Computed values

We ran ωB97M-V without VV10//ωB97X-D3(BJ) on gaseous GaMe2(hmds) (name: (bis(trimethylsilyl)amido)dimethylgallium) and found that its dipole moment is 0.64 D.

We ran scalar-relativistic r2SCAN on an isolated neutral Ta–Hg atom pair (sign convention: + for a positive Hg end, state: lowest found) and found that its dipole moment (2.8 Å apart) is 0.79 D.

When gaseous RuO(CH3CH(CH3)O)F3 is calculated with ωB97X-D3(BJ), the dipole moment is 4.13 D.

When gaseous Zr(NHMe)(NMe2)3 (name: tris(dimethylamido)(methylamido)zirconium) is calculated with ωB97M-V without VV10//ωB97X-D3(BJ), the dipole moment is 0.40 D.